RbAl(SeO4)2 (P-3)
functional: hybrid DFT (HSE06)
calculated smallest direct band-gap energy E_g,dir: 5.99 eV
calculated E_g^SOC: 5.85 eV

K2PdPtO4 (Amm2)
functional: hybrid DFT (HSE06)
calculated smallest direct band-gap energy E_g,dir: 1.64 eV